First-principles data

Ta2AlC in P63/mmc, neutral Al vacancy, removed Al referred to the pure element by PBEsol on rescaled r²SCAN geometries (remark: not checked against measurements) → defect formation energy 3.0 eV
gaseous BH(OH)2, name: dihydroxyborane by r²SCAN-D4//ωB97X-D3(BJ) (remark: not checked against measurements) → VIE 11.89 eV, IE_ad 10.73 eV
gaseous BCl2(StBu), name: (tert-butanethiolato)dichloroborane by ωB97X-D3(BJ) → Hirshfeld charge on B 0.10 e, minimum Hirshfeld charge on a single Cl atom -0.08 e, most positive chlorine Hirshfeld atomic charge -0.06 e, Hirshfeld charge on the tert-butanethiolato ligand 0.03 e
dissociation of adsorbed Al(CH3)3I into adsorbed Al(CH3)3 and I on Cu(111) by RPBE//rev-vdW-DF2 (remark: an adsorbate has partly split; only an estimate, as no saddle converged) → activation barrier relative to the adsorbed reactant 0.05 eV